r2SCAN+rVV10 run on Pca2_1 ZrO2 (010) slab in vacuum (6 cation layers), polar axis [001], F-substituted surfaces, 1 O per 27 Å² on each face exchanged for 2 F apiece (remark: not checked against measurements; the k-mesh can miss a band edge) finished: ionisation energy (mean of both faces) = 8.90 eV, mean of the top- and bottom-surface EAs = 4.44 eV, calculated electronic band gap (counting any surface states) = 4.46 eV
HSE06 on r2SCAN+rVV10 geometries run on free-standing (010) slab of monoclinic (P21/c) HfO2 with 5 cation layers, clean slab (remark: not checked against measurements; it may have no barrier to the lower form; only metastable; the k-mesh can miss a band edge) finished: ionization energy (IE) on the side with the higher vacuum energy = 8.57 eV, IE (lower-E_vac face) = 8.48 eV, higher-vacuum-level-side electron affinity = 3.62 eV, E_vac − E_CBM on the side where the vacuum level is lower = 3.53 eV, calculated electronic band gap (counting any surface states) = 4.95 eV
one-shot HSE06 on r2SCAN+rVV10 orbitals and geometries run on free-standing Hf0.5Zr0.5O2 slab (parent phase: tetragonal P42/nmc, orientation: (110), cation layers: 6), Miller indices referred to a 3.6 × 3.6 × 5.2 Å cell, alternating Hf and Zr planes, 2 NH3 adsorbed per 26 Å² cell on each surface (remark: this method missed its lab check; it may have no barrier to the lower form; sensitive to the arrangement of H; only metastable; the k-mesh can miss a band edge) finished: ionization energy (IE) from the bulk VBM to the mean vacuum level of the two faces = 6.28 eV